Boltzmann equation in r²SCAN+rVV10, with Li's mass set to 52 run on LiCrBr4 (P2/c), temperature: 300, mass of: Li, mass: 52.0 (remark: without scattering by spins) finished: average lattice thermal conductivity at room temperature (BTE, r2SCAN) with the atomic mass of one element changed = 1.39 W/m·K, maximum directional κL at room temperature from the r2SCAN phonon Boltzmann transport equation with one element's mass modified = 2.18 W/m·K, smallest principal component of the lattice thermal conductivity tensor at room temperature from the Boltzmann transport equation with r²SCAN and a modified mass for one element = 0.55 W/m·K, κL,max/κL,min at room temperature (r²SCAN, BTE, mass of one element modified) = 3.96, direction-averaged κL at room temperature without isotope scattering (r2SCAN phonon BTE, modified atomic mass for one element) = 1.40 W/m·K, lattice thermal conductivity along the a axis at room temperature from the Boltzmann transport equation in r2SCAN with the atomic mass of one element changed = 0.55 W/m·K
Boltzmann equation in r²SCAN, with Cd's mass set to 24.3 run on Mg₂CdO₃ (No. 36), temperature: 300, mass of: Cd, mass: 24.3 finished: average lattice thermal conductivity at room temperature (BTE, r2SCAN) with the atomic mass of one element changed = 35.26 W/m·K, maximum directional κL at room temperature from the r2SCAN phonon Boltzmann transport equation with one element's mass modified = 42.44 W/m·K, smallest principal component of the lattice thermal conductivity tensor at room temperature from the Boltzmann transport equation with r²SCAN and a modified mass for one element = 29.94 W/m·K, κL,max/κL,min at room temperature (r²SCAN, BTE, mass of one element modified) = 1.42, direction-averaged κL at room temperature without isotope scattering (r2SCAN phonon BTE, modified atomic mass for one element) = 36.62 W/m·K, mean relative phonon linewidth at room temperature (BTE, r2SCAN, one element's mass changed) = 0.65 %
Boltzmann equation in r²SCAN, with H's mass set to 40 run on BaH₂ (No. 62), temperature: 300, mass of: H, mass: 40.0 finished: average lattice thermal conductivity at room temperature (BTE, r2SCAN) with the atomic mass of one element changed = 1.84 W/m·K, maximum directional κL at room temperature from the r2SCAN phonon Boltzmann transport equation with one element's mass modified = 1.88 W/m·K, smallest principal component of the lattice thermal conductivity tensor at room temperature from the Boltzmann transport equation with r²SCAN and a modified mass for one element = 1.79 W/m·K, κL,max/κL,min at room temperature (r²SCAN, BTE, mass of one element modified) = 1.05, direction-averaged κL at room temperature without isotope scattering (r2SCAN phonon BTE, modified atomic mass for one element) = 1.85 W/m·K, mean relative phonon linewidth at room temperature (BTE, r2SCAN, one element's mass changed) = 2.00 %
Boltzmann equation in r²SCAN, with In's mass set to 27 run on In₃AlO₆ (No. 146), temperature: 300, mass of: In, mass: 27.0 finished: average lattice thermal conductivity at room temperature (BTE, r2SCAN) with the atomic mass of one element changed = 14.52 W/m·K, maximum directional κL at room temperature from the r2SCAN phonon Boltzmann transport equation with one element's mass modified = 15.03 W/m·K, smallest principal component of the lattice thermal conductivity tensor at room temperature from the Boltzmann transport equation with r²SCAN and a modified mass for one element = 13.50 W/m·K, κL,max/κL,min at room temperature (r²SCAN, BTE, mass of one element modified) = 1.11, direction-averaged κL at room temperature without isotope scattering (r2SCAN phonon BTE, modified atomic mass for one element) = 14.53 W/m·K, mean relative phonon linewidth at room temperature (BTE, r2SCAN, one element's mass changed) = 1.35 %
Boltzmann equation in r²SCAN, with Ba's mass set to 40 run on BaSbO2Cl (Cmcm), temperature: 300, mass of: Ba, mass: 40.0 finished: average lattice thermal conductivity at room temperature (BTE, r2SCAN) with the atomic mass of one element changed = 4.54 W/m·K, maximum directional κL at room temperature from the r2SCAN phonon Boltzmann transport equation with one element's mass modified = 8.54 W/m·K, smallest principal component of the lattice thermal conductivity tensor at room temperature from the Boltzmann transport equation with r²SCAN and a modified mass for one element = 1.99 W/m·K, κL,max/κL,min at room temperature (r²SCAN, BTE, mass of one element modified) = 4.29, direction-averaged κL at room temperature without isotope scattering (r2SCAN phonon BTE, modified atomic mass for one element) = 4.58 W/m·K, mean relative phonon linewidth at room temperature (BTE, r2SCAN, one element's mass changed) = 2.31 %
Boltzmann equation in r²SCAN+rVV10, with Mg's mass set to 107.9 run on AgMgGaTe₃ (No. 8), temperature: 300, mass of: Mg, mass: 107.9 finished: average lattice thermal conductivity at room temperature (BTE, r2SCAN) with the atomic mass of one element changed = 1.86 W/m·K, maximum directional κL at room temperature from the r2SCAN phonon Boltzmann transport equation with one element's mass modified = 2.29 W/m·K, smallest principal component of the lattice thermal conductivity tensor at room temperature from the Boltzmann transport equation with r²SCAN and a modified mass for one element = 1.64 W/m·K, κL,max/κL,min at room temperature (r²SCAN, BTE, mass of one element modified) = 1.40, direction-averaged κL at room temperature without isotope scattering (r2SCAN phonon BTE, modified atomic mass for one element) = 1.87 W/m·K, mean relative phonon linewidth at room temperature (BTE, r2SCAN, one element's mass changed) = 2.97 %
Boltzmann equation in r²SCAN+rVV10, with Cd's mass set to 24.3 run on CdZnTe2 (P-4m2), temperature: 300, mass of: Cd, mass: 24.3 finished: average lattice thermal conductivity at room temperature (BTE, r2SCAN) with the atomic mass of one element changed = 8.84 W/m·K, maximum directional κL at room temperature from the r2SCAN phonon Boltzmann transport equation with one element's mass modified = 9.25 W/m·K, smallest principal component of the lattice thermal conductivity tensor at room temperature from the Boltzmann transport equation with r²SCAN and a modified mass for one element = 8.01 W/m·K, κL,max/κL,min at room temperature (r²SCAN, BTE, mass of one element modified) = 1.16, direction-averaged κL at room temperature without isotope scattering (r2SCAN phonon BTE, modified atomic mass for one element) = 9.06 W/m·K, mean relative phonon linewidth at room temperature (BTE, r2SCAN, one element's mass changed) = 1.30 %
Boltzmann equation in r²SCAN, with S's mass set to 128 run on EuGd₃S₄ (No. 47), temperature: 300, mass of: S, mass: 128.0 (remark: without scattering by electrons or spins; metallic, and in good metals electrons carry most of the heat; the lattice part leaves out scattering by electrons, so may be too high) finished: average lattice thermal conductivity at room temperature (BTE, r2SCAN) with the atomic mass of one element changed = 20.23 W/m·K, maximum directional κL at room temperature from the r2SCAN phonon Boltzmann transport equation with one element's mass modified = 22.66 W/m·K, smallest principal component of the lattice thermal conductivity tensor at room temperature from the Boltzmann transport equation with r²SCAN and a modified mass for one element = 18.79 W/m·K, κL,max/κL,min at room temperature (r²SCAN, BTE, mass of one element modified) = 1.21, direction-averaged κL at room temperature without isotope scattering (r2SCAN phonon BTE, modified atomic mass for one element) = 21.22 W/m·K, lattice thermal conductivity along the a axis at room temperature from the Boltzmann transport equation in r2SCAN with the atomic mass of one element changed = 19.23 W/m·K
Boltzmann equation in r²SCAN, with Ta's mass set to 92.9 run on wolframite-type ScTaO₄ (No. 13), temperature: 300, mass of: Ta, mass: 92.9 finished: average lattice thermal conductivity at room temperature (BTE, r2SCAN) with the atomic mass of one element changed = 10.42 W/m·K, maximum directional κL at room temperature from the r2SCAN phonon Boltzmann transport equation with one element's mass modified = 12.81 W/m·K, smallest principal component of the lattice thermal conductivity tensor at room temperature from the Boltzmann transport equation with r²SCAN and a modified mass for one element = 7.73 W/m·K, κL,max/κL,min at room temperature (r²SCAN, BTE, mass of one element modified) = 1.66, direction-averaged κL at room temperature without isotope scattering (r2SCAN phonon BTE, modified atomic mass for one element) = 10.42 W/m·K, mean relative phonon linewidth at room temperature (BTE, r2SCAN, one element's mass changed) = 1.56 %
Boltzmann equation in r²SCAN, with K's mass set to 133 run on KBiO2 (C2/c), temperature: 300, grain: 20, mass of: K, mass: 133.0 finished: average lattice thermal conductivity at room temperature (BTE, r2SCAN) with the atomic mass of one element changed = 2.37 W/m·K, maximum directional κL at room temperature from the r2SCAN phonon Boltzmann transport equation with one element's mass modified = 3.82 W/m·K, smallest principal component of the lattice thermal conductivity tensor at room temperature from the Boltzmann transport equation with r²SCAN and a modified mass for one element = 1.21 W/m·K, κL,max/κL,min at room temperature (r²SCAN, BTE, mass of one element modified) = 3.17, direction-averaged κL at room temperature without isotope scattering (r2SCAN phonon BTE, modified atomic mass for one element) = 2.37 W/m·K, mean relative phonon linewidth at room temperature (BTE, r2SCAN, one element's mass changed) = 3.92 %
Boltzmann equation in r²SCAN+rVV10, with Rb's mass set to 300 run on RbBiO₂ (No. 15), temperature: 300, mass of: Rb, mass: 300.0 finished: average lattice thermal conductivity at room temperature (BTE, r2SCAN) with the atomic mass of one element changed = 2.16 W/m·K, maximum directional κL at room temperature from the r2SCAN phonon Boltzmann transport equation with one element's mass modified = 3.13 W/m·K, smallest principal component of the lattice thermal conductivity tensor at room temperature from the Boltzmann transport equation with r²SCAN and a modified mass for one element = 1.25 W/m·K, κL,max/κL,min at room temperature (r²SCAN, BTE, mass of one element modified) = 2.51, direction-averaged κL at room temperature without isotope scattering (r2SCAN phonon BTE, modified atomic mass for one element) = 2.17 W/m·K, mean relative phonon linewidth at room temperature (BTE, r2SCAN, one element's mass changed) = 3.32 %
Boltzmann equation in r²SCAN, with Hf's mass set to 69.7 run on orthorhombic CaHfO3 (Pnma), temperature: 300, mass of: Hf, mass: 69.7 finished: average lattice thermal conductivity at room temperature (BTE, r2SCAN) with the atomic mass of one element changed = 5.69 W/m·K, maximum directional κL at room temperature from the r2SCAN phonon Boltzmann transport equation with one element's mass modified = 5.98 W/m·K, smallest principal component of the lattice thermal conductivity tensor at room temperature from the Boltzmann transport equation with r²SCAN and a modified mass for one element = 5.20 W/m·K, κL,max/κL,min at room temperature (r²SCAN, BTE, mass of one element modified) = 1.15, direction-averaged κL at room temperature without isotope scattering (r2SCAN phonon BTE, modified atomic mass for one element) = 5.74 W/m·K, mean relative phonon linewidth at room temperature (BTE, r2SCAN, one element's mass changed) = 2.25 %